{"formula": "the reaction BBr* + H* → HBr* + B* on Mo(321)", "xc": "RPBE//rev-vdW-DF2", "remark": "not checked against measurements", "energy change of the surface reaction, each species adsorbed on its own [eV]": 1.72}
{"formula": "bare Si(100)-p(2×2) surface with asymmetric dimers", "case": "one impact of a neutral 50 eV Ar atom, incident at 30° from the normal, on a line that passes 0.40 Å from Si 0.7 Å below the top and 1.33 Å from Si 1.4 Å below the top, slab at 0 K, depths below the host's highest atom, negative above it", "xc": "r2SCAN molecular dynamics", "remark": "one trajectory, not a mean", "kinetic energy of the target slab 0.8 fs into the simulation [eV]": 0.00, "kinetic energy of the target slab 5 fs into the simulation [eV]": 0.00, "kinetic energy of the target slab 9.2 fs into the simulation [eV]": 0.00, "kinetic energy of the target slab 13.4 fs into the simulation [eV]": 0.00, "kinetic energy of the target slab 17.6 fs into the simulation [eV]": 0.03, "kinetic energy of the target slab 22.2 fs into the simulation [eV]": 2.96}
{"formula": "Si(001)/Si4O5N2 system", "case": "Si dangling bond (backed by three Si, a model of the Pb1 centre) near the interface, 1.1 Å on the silicon side of interface no. 2", "xc": "DFT-HSE06", "remark": "one site in one model; this method failed its lab check", "vertical (Franck–Condon) transition level from charge state 0 to -1, above EV of Si [eV]": 1.40, "relaxation energy after the vertical transition from charge 0 to -1 [eV]": 0.27, "vertical (Franck–Condon) transition level from charge state -1 to 0, above EV of Si [eV]": 0.69, "relaxation energy after the vertical transition from charge -1 to 0 [eV]": 0.44, "offset ΔQ of the potential energy minima in the configuration coordinate diagram, 0/-1 [amu^½ Å]": 2.6}
{"formula": "a Ga dangling bond (backed by three N) near the interface of Si3N4 on the polar faces of Al0.25Ga0.75N", "case": "0.6 Å into the Al0.25Ga0.75N from interface 1, the metal face, (0001), of Al0.25Ga0.75N against Si3N4, total charge 0, reaction: among the atoms of Ga• + HF, a step that breaks Al-H and N-H and forms H-H", "xc": "HSE06 + transition-state theory with a kT/h prefactor", "remark": "one path at one site in one model; a more direct path may be much lower; a carrier stays in the bands, so the reacting atoms have another charge; not checked against measurements", "log10 of the ZPE-corrected forward rate constant in s⁻¹ at 125 °C": 1.9, "log10 of the ZPE-corrected forward rate constant in s⁻¹ at 400 °C": 6.6}